Compound  Space group  System  Functional  Remark  Result
Al2SiO5 with an amorphous structure  -  one N2 molecule, limiting constriction of one cell, 2 Al/3 Si/5 O ring, centered 1.59 Å from the closest atom of the pristine network, d_min(N–Al) = 2.05 Å  PBE0-D3(BJ) on r2SCAN+rVV10 geometries  not checked against measurements; a learned potential made the glass  permeation energy barrier ΔE_perm (top of the easiest pathway through the glass, with the free gas as zero) 3.55 eV; diffusion activation energy E_D (maximum along the most favourable pathway through the glass, measured from the most stable site) 2.71 eV
Ge(NH2)2 + F⁺ + 2e⁻ channel in the electron ionization of gas-phase GeF(NH2)2  -  -  PBE0-D3(BJ)//ωB97X-D3(BJ)  not checked against measurements  thermodynamic energy threshold E_thr at 0 K 20.70 eV
one Ta atom on free-standing monolayer 1H-WSe2 with a vacancy of one W and all its six Se neighbours  -  -  r2SCAN+rVV10  this method missed its lab check; the empty opening is metastable  E_bind at the most favourable binding site, free-atom reference, positive when bound 9.66 eV; energy change on moving one Ta atom from the bulk to its most stable site -1.35 eV; energy relative to an adatom on the pristine sheet at its deepest site -7.67 eV
first transition state in the aqueous cleavage of the Si-O bond of Si(OSi(OH)3)(OH)2-OSi(OH)3 (a cluster model of SiO2) by OH⁻  -  3 further explicit waters, etchant at 1 mol/L, associative path; at this point: Si-O forms and H transfer  ωB97M-V/SMD//B3LYP-D4  -  Wiberg bond order between the central Si and the leaving O 0.68; intrinsic atomic orbital partial charge on the central silicon atom 1.88 e; charge of the departing O atom in the intrinsic atomic orbital basis -1.03 e; WBI of the forming Si–O bond 0.38
rock-salt ScAs  Fm-3m  DFT-r2SCAN optimised crystal structure  r2SCAN with spin–orbit coupling  -  v_F (Fermi-surface average) 7.09 ×10⁵ m/s
isolated neutral H–La atom pair  -  lowest-energy state found, zero impact parameter, as a function of c.m. collision energy  scalar-relativistic ωB97M-V  not checked against measurements  distance of closest approach at 1 eV 1.326 Å; distance of closest approach at 3 eV 1.230 Å; distance of closest approach at 10 eV 1.040 Å; distance of closest approach at 30 eV 0.821 Å; distance of closest approach at 100 eV 0.573 Å; distance of closest approach at 300 eV 0.3724 Å
solid Cu(C8H5F3NO)2 (C8H5F3NO has SMILES [O-]C(=Cc1ccccn1)C(F)(F)F)  -  molecular crystal, space group P-1, 2 formula units per primitive cell  rev-vdW-DF2  this method missed its lab check on differences between like compounds; this functional's sublimation energies depend on the pseudopotentials  sublimation energy excluding zero-point and thermal contributions 142.5 kJ/mol; solid-to-gas enthalpy change at 298 K 138.3 kJ/mol; crystal dissociation energy into unrelaxed monomers 157.9 kJ/mol; energy of the gas-phase optimised molecule relative to the isolated molecule in its crystal conformation -15.4 kJ/mol
alpha-cristobalite SiO2 (101) surface carrying 4.9 × 10¹⁴ single silanols/cm²  -  band of the O-H stretch of hydrogen-bonded OH bonded to Si (the lower in wavenumber of 2 such; one mode per cell) at the reacting site after the step O-H* + HfCp(NMe2)3 → O-Hf(C5H5)(NMe2)2* + HNMe2, 1.6 nm² per periodic cell  r2SCAN+rVV10  the product may have lower forms  average length of the bonds undergoing the stretching vibration 1.023 Å; bond-projected interatomic force constant in Cartesian coordinates 25.3 eV/Å²; H···N hydrogen-bond length 1.65 Å
dissociative electron attachment to gas-phase AsFCl2 yielding F⁻ and AsCl2  -  -  PBE0-D3(BJ)//ωB97X-D3(BJ)  not checked against measurements  thermodynamic energy threshold E_thr at 0 K 1.16 eV
nitrogen-doped diamond (Fd-3m, 1.56% of C sites substituted, 2.8×10²¹ cm⁻³)  -  neutral dopants in a periodic supercell, lattice constants fixed at the undoped r2SCAN values, 3m site symmetry  r2SCAN meta-GGA  not checked against measurements  mean NN distance d_NN of N 1.610 Å; minimum nearest-neighbor bond length d_min of N 1.472 Å; longest bond length around N 2.024 Å; displacement Δr of N relative to the host lattice site 0.23 Å; mag. moment/dopant 1 μ_B; ⟨d_NN⟩ of the replaced atom in the pure host 1.541 Å
the reaction IrF6* + BH2* → IrF5* + BH2F* on Ir(111)  -  -  rev-vdW-DF2  this method missed its lab check; a reactant or product has no intact minimum; further bonds break past the saddle  transition-state energy relative to the separately adsorbed reactants 0.40 eV
an interstitial O2 molecule in amorphous In-Zn oxide (In:Zn = 1:2)  -  at a site beside a void where it rests at charge 0 as a triplet O2 molecule, with O bonded to Zn at 2.17 Å, Zn at 2.43 Å, and O bonded to no metal, Fermi level at the conduction band minimum, against O2 gas  r2SCAN meta-GGA  a learned potential made the glass; not checked against measurements, and a related check on crystals missed; without dispersion; one site in one model; in a larger cell the conduction band may take its electrons  defect formation energy E^f[X^q] for q = -2 0.19 eV
clean Si(111)-2×2 with adatoms  -  band of the rock of SiH2 bonded to Cl and Si (mixed with the motion of the slab's own bonds; one mode per cell) at the reacting site after the step SiH2Cl2(g) → SiH2Cl* + Cl* (at an adatom and the nearest rest atom (bare Si and bare Si)), 1.5 nm² per periodic cell  DFT (PBEsol)  the product may have lower forms  ω_harm 456 1/cm
amorphous In-Ga-Zn oxide (In:Ga:Zn = 2:1:1)  -  O atom (bonded to 2 In, 1 Ga and 1 Zn at 1.93 to 2.42 Å), defect-free, quenched sample 4  LAK on r2SCAN geometries  such values missed their lab check; a learned potential made the glass  ¹⁷O quadrupole coupling constant (C_Q) -1.81 MHz
Ag5Sr  P6/mmm  -  RPBE  not checked against measurements  a-axis ρ₀λ figure of merit in the constant-mean-free-path approximation 16.2 ×10⁻¹⁶ Ω m²; c-axis ρ₀λ figure of merit in the constant-mean-free-path approximation 8.64 ×10⁻¹⁶ Ω m²; (ρ₀λ)_avg, average over transport directions, constant mean free path 12.6 ×10⁻¹⁶ Ω m²
Al  Fm-3m  hydrogen atoms inserted at random interstitial positions, concentration of 2.9 per 100 host sites  DFT (PBEsol)  -  density of states at the Fermi level 0.40 states/(eV atom)
polar orthorhombic Hf0.5Zr0.5O2 (space group 29) with cation-site La at 6.25% and compensating O vacancies on 1.56% of the O sublattice  -  (001) epitaxial film, +2% biaxial strain, alloy modeled by one Hf15Zr15La2O63 SQS, polarization reversal of 32 formula units along the lowest path found without constraints  r2SCAN meta-GGA  not checked against measurements  energy barrier to polarisation reversal, ΔE_b 37.2 meV per formula unit
loss of H⁺ and H2O from the neutral complex [Ge(C6H6O7)(OH)2(H2O)2] to form [Ge(C6H5O7)(OH)2(H2O)]⁻ in water  -  ligand, in any protonation state: citrate  PBE0-D3(BJ)/SMD//B3LYP-D4 with 12 explicit outer waters  the same calculation in ωB97M-V/SMD missed its lab check; the method's mean absolute error on like measurements is 2.2 log units  pK_a at 25 °C -3.0
gaseous RuMeF  -  name: fluoro(methyl)ruthenium  ωB97M-V//ωB97X-D3(BJ)  -  C 2p weight in the hole orbital created by vertical ionization 42 %; Ru 5s weight in the hole orbital created by vertical ionization 30 %; Ru 4d weight in the hole orbital created by vertical ionization 20 %; ionized-orbital character not attributable to occupied free-atom shells (vertical ionization) 5 %; root-mean-square radius of the orbital emptied on vertical ionisation 1.6 Å
gas-phase dissociative electron attachment e⁻ + In(NMe2)2 → In(NMe2) + NMe2⁻  -  -  r2SCAN-D4//ωB97X-D3(BJ)  not checked against measurements  thermodynamic energy threshold E_thr at 0 K 0.26 eV
reaction Rh(C2H4)2(Cp)* → Rh(cyclo[CCHCHCHCH])(C2H4)2* + H* on Rh(111) precovered with 5.1 O per nm²  -  slab cell with a surface area of 1.57 nm²  rev-vdW-DF2  this method missed its lab check on clean surfaces' barriers  E_a from the adsorbed reactant 0.47 eV; ΔE_a,app (covered − clean), with gas-phase reference states -0.05 eV
BN  F-43m  interstitial F, charge -1, no free-carrier scattering, 1e20 defects/cm³  r2SCAN + T-matrix and Boltzmann transport  this method missed its lab check on dopants that give free carriers; the defect's scattering is probably a little low  mean phonon-defect scattering rate τ⁻¹ at a frequency of 3 THz 0.61 ns⁻¹; mean phonon-defect scattering rate τ⁻¹ at a frequency of 4 THz 2.0 ns⁻¹; mean phonon-defect scattering rate τ⁻¹ at a frequency of 6 THz 14 ns⁻¹; mean phonon-defect scattering rate τ⁻¹ at a frequency of 8 THz 370 ns⁻¹; mean phonon-defect scattering rate τ⁻¹ at a frequency of 12 THz 140 ns⁻¹; mean phonon-defect scattering rate τ⁻¹ at a frequency of 16 THz 180 ns⁻¹
alpha-Al2O3  R-3c  Fe on Al's site, net spin 5 μB at charge 0 and 4 μB at charge -1  r2SCAN + one-dimensional multiphonon theory with HSE06 coupling  from an extrapolated curve; other routes probably dominate; such values missed their lab check badly, and real capture can be far faster  direct NMP electron capture cross section, 300 K, charge state 0 1.1e-22 cm²
gaseous RuHCl  -  name: chlorohydridoruthenium  B2GP-PLYP-D3(BJ)//ωB97X-D3(BJ)  a ground state's spin is unsure  E(triplet) − E(quintet) 0.06 eV